DFT results

- pristine bixbyite In2O3(111) surface, top In atom (originally bonded to 5 O) carrying 2 hfac (the surface has 2 H on its O atoms), in-plane supercell area: 1.78 nm2: r2SCAN+rVV10 (remark: a state may be metastable) atomic charge of In from Bader analysis 2.00 e, total Bader charge on the ligands -1.63 e, outward displacement of the In atom 0.29 Å, shortest In–surface bond length 2.07 Å, number of remaining In–surface bonds 5
- Ge, point defect In_Ge: r2SCAN net atomic charge of In from Bader analysis, defect charge state 0 0.42 e, net atomic charge of In from Bader analysis, defect charge state -1 0.41 e
- rutile SnO2, point defect In_Sn: r2SCAN net atomic charge of In from Bader analysis, defect charge state -1 2.04 e
- alpha-TeO2 (space group P41212), In on Te's site: r2SCAN (remark: this charge state isn't settled) net atomic charge of In from Bader analysis, defect charge state +1 2.04 e
- (01-12) InF3, top In atom (originally bonded to 6 F) carrying 2 acac (the surface has 2 F fewer), in-plane supercell area: 1.17 nm2: r2SCAN+rVV10 (remark: a state may be metastable; crowded by its periodic images) atomic charge of In from Bader analysis 2.19 e, total Bader charge on the ligands -1.22 e, outward displacement of the In atom 0.11 Å, shortest In–surface bond length 2.06 Å, number of remaining In–surface bonds 4
- rhombohedral YOF (space group R-3m), In on Y's site: r2SCAN net atomic charge of In from Bader analysis, defect charge state 0 2.02 e, net atomic charge of In from Bader analysis, defect charge state -2 0.87 e
- ordered Hf0.5Zr0.5O2 (space group P-1), point defect In_Hf, alloy with ordered site occupancies: r2SCAN net atomic charge of In from Bader analysis, defect charge state +1 2.03 e, net atomic charge of In from Bader analysis, defect charge state -1 2.03 e
- tetragonal PbTiO3 (space group P4mm), point defect In_Ti: r2SCAN (remark: this charge state isn't settled) net atomic charge of In from Bader analysis, defect charge state +1 1.98 e